DFT results

| crystal | space group | system | functional | remark | result |
|---|---|---|---|---|---|
| tetragonal BaAgTeF | P4/nmm | Cd-on-Ag substitution, 25% Cd | PBEsol+D3 | doubtful | net spin moment of the cell 0.000 μB; largest spin moment on one atom 0.000 μB |
| trigonal Ta2Nb2CN(11-20) | P3m1 | 4.7 Å film | DFT-r2SCAN | - | calculated band gap 0.00 eV |
| tetragonal ScHfPt6 | P4/mmm | neutral Sc vacancy, 32-atom cell, from the pure elements | PET-OMat-S (machine-learned potential) | - | formation energy 4.83 eV |
| orthorhombic ScNb2B4(100) | Immm | 7.8 Å film | DFT-r2SCAN | - | surface energy 3.40 J/m2 |